DFT results

phenol adsorbed on bare W(110), molecular adsorption, coverage 0.88 nm⁻² / r²SCAN+rVV10 (remark: this method missed its lab check) / adsorption energy E_ads (negative = exothermic) -3.15 eV
a free-standing (100) film of 4 cation layers cut from polar orthorhombic (Pca21) Hf0.5Zr0.5O2, polar axis c, Hf and Zr in alternate planes, with 2 H2O taken up on each face per 26 Å² cell / one-shot HSE06 on r²SCAN+rVV10 orbitals and geometries (remark: not checked against measurements) / E − E_ref (ref.: bulk monoclinic P21/c with isolated H2O at 0 K) 77.4 meV per cation / E_rel of the parent crystal (reference: bulk monoclinic P21/c) 66.1 meV per cation
bare, unpassivated (100) TiN, N atom (in C4H12NSi; bonded to 2 C and Si, and to Ti of the surface) of the adsorbed product of the step SiMe2(NMe2)2 → SiMe2(NMe2)* + NMe2*, at a coverage of 0.86/nm² / PBEsol ΔSCF on r²SCAN+rVV10 geometries (remark: its lab check passed, but had no case like this; the product may have lower forms; the hole is probably overscreened in this small cell) / N 1s core-level binding energy relative to E_F (calibrated against one experimental peak) 399.51 eV / N 1s chemical shift referenced to the substrate's own N 1s line 2.08 eV
Re (P6_3/mmc, No. 194), In solute atom at an Re lattice site near the I2 SF on (0001) / PBEsol on r²SCAN geometries (remark: not checked against measurements; the reference site may not be converged) / E_seg at the site nearest the fault plane, negative for binding -0.049 eV / E_seg at the most stable site near the fault, negative for binding -0.074 eV
gas-phase reaction CH3C(CH2)NCH2 → CH2CNCH2 + CH3 / r²SCAN-D4//PBE0-D3(BJ) (remark: not checked against measurements) / reaction enthalpy at 298 K 315.2 kJ mol⁻¹
PdSi (Pnma) / DFT-r2SCAN (remark: not checked against measurements) / Schottky formation energy per f.u. (isolated vacancies) 1.61 eV / exchange antisite (A_B + B_A) formation energy, defects far apart 3.12 eV / E_FP(Pd) for a non-interacting vacancy and interstitial 2.90 eV / E_FP(Si) for a non-interacting vacancy and interstitial 3.95 eV
initially bare Cu(111), after adsorbing 9.1 I per nm², reaction HI(g) → I(surface) + 1/2 H2(g), 0.66 nm² cell / RPBE//r²SCAN+rVV10 (remark: r2SCAN+rVV10 missed its lab check; a rebuilt layer, which a real surface needn't reach) / mean ΔE_rxn from zero up to this coverage -0.63 eV
the gas-phase reaction Si(OSiMe3)4 → Si(OSiMe3)3 + OSiMe3 / a collision-limit estimate on r²SCAN-D4//PBE0-D3(BJ) (remark: not checked against measurements) / upper bound on log10(k∞/s⁻¹) at 200 °C -43.2 / upper bound on log10(k∞/s⁻¹) at 300 °C -32.1 / upper bound on log10(k∞/s⁻¹) at 400 °C -24.3
m-phase HfO2(001) on an amorphous SiO2 layer, O atom (bonded to 1 Si at 1.63 Å and 1 Hf at 1.97 Å with an angle of 137°; bonded to the added Hf; 2.4 Å into the amorphous SiO2 from the interface) at interstitial Hf (charge +2; 1.0 Å into the amorphous SiO2 from the interface) in a stack / PBEsol ΔSCF on HSE06 geometries (remark: atoms' shifts narrowly missed their lab check; one small model of the interface; includes a wider rearrangement of the stack; atoms move off their sites; includes this model's interface dipole) / O 1s core-level shift (CLS) referenced to the mean binding energy within the m-HfO2 in the absence of the defect 1.00 eV / initial-state binding-energy shift ΔE_init of O 1s w.r.t. the interior average of pristine monoclinic-phase HfO2 0.55 eV / final-state contribution to the O 1s core-level shift relative to the average line inside defect-free monoclinic HfO2 0.45 eV
BN* + * → B* + N* on Ni/Si-terminated NiSi(111), with * a surface site / harmonic transition-state theory on r²SCAN+rVV10//rev-vdW-DF2 (remark: the same calculation in rev-vdW-DF2 missed its lab check on barriers; a lower minimum than the products' lies just after the saddle; the barrier may be far too high, as the path may not begin at the reactant's lowest pose) / log10(k_rev/s⁻¹) at 300 °C, per site at unit coverages 2.2
the gas-phase dissociation S(O)H⁻ → SH + O⁻ / ωB97M-V//ωB97X-D3(BJ) (remark: not checked against measurements) / D(0 K) 3.98 eV
c-In2O3, palladium interstitial / DFT-HSE06 (remark: a lower state may be missing; this method missed its lab check on levels) / zero-phonon line for electron capture in charge state +3 1.75 eV / lattice relaxation energy for electron capture by the +3 charge state 1.23 eV / average phonon energy ⟨ħω⟩ for electron trapping at a defect of charge +3 60 meV / lower limit of the Huang-Rhys parameter for electron capture at q = +3 20.4 / classical CC-diagram barrier to nonradiative electron trapping by a defect of charge +3 0.06 eV
β-Si3N4, osmium on the silicon site, lowest-energy configuration for each charge state / DFT-r2SCAN (remark: not checked against measurements) / lowest eigenvalue of the elastic dipole tensor in charge state 0 (positive for lattice expansion) 4.2 eV / intermediate principal elastic dipole component, charge 0 (sign convention: positive = expansive) 14.4 eV / P_1 in the 0 charge state (elastic dipole principal values ordered P_1 ≥ P_2 ≥ P_3, positive for dilatation of the crystal) 15.5 eV
an isolated pair of neutral Ti and Ge atoms, lowest electronic state found, classical scattering by the repulsive part of the potential, by centre-of-mass energy / scalar-relativistic ωB97M-V (remark: not checked against measurements) / diffusion cross section at 100 eV 3.72 Å² / diffusion cross section at 300 eV 2.23 Å² / diffusion cross section at 1000 eV 1.12 Å² / diffusion cross section at 3000 eV 0.566 Å²
SiC (P63mc), inversion domain boundary of Holt's type on (10-10), after sliding sideways from the ideal structure / DFT-r2SCAN / normal displacement across the fault (positive for expansion) 0.097 angstrom
aqueous cleavage of the B-N bond of B(OH)2-NHBH2 (a cluster model of boron nitride) by water (helped by H3PO4), 3 additional explicit water molecules, 1 M etchant, associative mechanism / PBE0-D3(BJ)/SMD//B3LYP-D4 (remark: this method missed its lab check; the change with temperature is unreliable) / log10 of the Eyring rate constant per bond (s⁻¹) at 80 °C and 1 M etchant 0.7 / log10 of the Eyring rate constant per bond (s⁻¹) at 160 °C and 1 M etchant 1.1
Si46N32C26H28 model of a-SiCN:H at 21 at% H, reaction Si-N + H2O → Si-OH + H-N of one molecule with one Si-N bond, scission of a representative 1.79 Å bond, with 4 N around the attacked silicon and 3 Si around the leaving nitrogen, whose other bonds lie 115° and 124° from it / r²SCAN+rVV10 (remark: this method missed its lab check on reaction energies; the glass is a bond-switching model; this glass's gap and easiest reactions may be those of defects) / Gibbs free energy of reaction at 25 °C with each gas at 1 bar 1.99 eV / Gibbs free energy of reaction at 400 °C with each gas at 1 bar 2.65 eV / Gibbs free energy of reaction at 900 °C with each gas at 1 bar 3.52 eV
the CsCl-type NiAl(110) / 6 atomic planes of Ta-terminated anti-CdI2-type Ta2N(0001) / CsCl-type NiAl(110) junction, listed from the bottom up, matched at 8:11:8 surface cells, strained by up to 3.2%, each crystal's close-packed rows turned from the last one's by 8° then 8° / DFT-r2SCAN (remark: an idealized interface) / interlayer spacing at the bottom NiAl/Ta2N interface 2.29 angstrom / min. Al-N interatomic distance, NiAl/Ta2N (bottom interface) 3.62 angstrom / min. Al-Ta interatomic distance, NiAl/Ta2N (bottom interface) 2.63 angstrom / min. Ni-N interatomic distance, NiAl/Ta2N (bottom interface) 3.44 angstrom / min. Ni-Ta interatomic distance, NiAl/Ta2N (bottom interface) 2.50 angstrom
beta-Ga2O3 (C2/m, No. 12), nickel on the gallium site, Ga site, CN = 6 (O), d_avg = 2.00 Å, M = 0 μB (q = +1), 1 μB (q = 0) / DFT-HSE06 (remark: such barriers missed their lab check, and real ones can be far lower) / Marcus barrier for conduction-band electron capture by the +1 charge state 1.14 eV
Si, hydrogen interstitial next to tin on a lattice site, spin magnetic moments of 0 and 1 μB in charge states +1 and 0, respectively, metastable in charge state 0 / DFT-r2SCAN (remark: one charge is never the lowest (negative U); such values missed their lab check) / Franck–Condon energy E_FC in final charge state +1, from the ground-state geometry of initial charge state 0 0.03 eV / Huang–Rhys factor on the q = +1 potential energy surface, starting from the q = 0 structure 2.0 / effective vibrational energy ħΩ of the charge +1 state along the +1/0 configuration coordinate 13 meV / Franck–Condon energy E_FC in final charge state 0, from the ground-state geometry of initial charge state +1 0.03 eV / Huang–Rhys factor on the q = 0 potential energy surface, starting from the q = +1 structure 1.9 / effective vibrational energy ħΩ of the charge 0 state along the +1/0 configuration coordinate 16 meV
isolated Pd atom on defective free-standing ML InSe (one V_Se, upper face) / HSE06+rVV10 on r²SCAN+rVV10 geometries (remark: not checked against measurements) / E_b for penetration through the sheet, from the most stable site 2.25 eV
GaAs (F-43m, No. 216), (110) APB, after a lateral shift from the ideal structure, 2% in-plane biaxial compressive strain / LDA on r²SCAN geometries (remark: not checked against measurements) / planar fault energy 458 mJ/m²
TiAl (P4/mmm, No. 123), unsupported Ø 0.47 nm nanowire with [110] axial orientation, made, indices of the four-atom cell, 3 atoms per repeat, as Al2Ti / DFT-r2SCAN (remark: the relaxation wasn't fully converged; magnetic here, unlike the bulk, perhaps spuriously; another spin state competes) / maximum atomic magnetic moment 1.41 μ_B / minimum atomic magnetic moment m_min (negative when opposite to the largest moment) 0.02 μ_B / signed sum of atomic magnetic moments in the 3-atom cell 1.45 μ_B
gas-phase ion-pair formation e⁻ + HfI(NMe2) → Hf(NMe2)⁺ + I⁻ + e⁻ / ωB97M-V//ωB97X-D3(BJ) (remark: not checked against measurements) / thermochemical threshold at 0 K 6.55 eV